DFT results

Task: estimate the r²SCAN result for SrZnGe2 (No. 63).
Answer: formation energy per atom -0.5 eV per atom

Q: What does r²SCAN+rVV10 give for CePtGa (No. 62)?
A: The formation energy per atom is -1.1 eV per atom.

Task: estimate the r²SCAN result for Mg6IrTl2 (P-62m).
Answer: formation energy per atom -0.2 eV per atom

Task: estimate the r²SCANh result for wolframite-type MgWO4.
Answer: formation energy per atom -2.6 eV per atom
As measured, it has a formation enthalpy of -1516 kJ/mol (298 K).

Task: estimate the r²SCAN+rVV10 result for SnGe (No. 216).
Answer: formation energy per atom 0.0 eV per atom

Task: estimate the r²SCAN+U result for Y3MoO7 (No. 20).
Answer: formation energy per atom -3.4 eV per atom

Task: estimate the HSE06 result for Ba5In4Te4S7 (No. 44).
Answer: formation energy per atom -1.5 eV per atom

Task: estimate the r²SCAN result for Hf2Ga3 (No. 139).
Answer: formation energy per atom -0.3 eV per atom

Task: estimate the r²SCAN result for SrCu4Si (No. 65).
Answer: formation energy per atom -0.2 eV per atom

Q: What does r²SCAN+rVV10 give for BaPd2Ga (No. 59)?
A: The formation energy per atom is -0.7 eV per atom.

Q: What does r²SCAN+U give for Ba3FeNb2O9 (No. 12)?
A: The formation energy per atom is -3.1 eV per atom.

Task: estimate the r²SCAN+rVV10 result for Ga7AlSb8 (No. 216).
Answer: formation energy per atom -0.2 eV per atom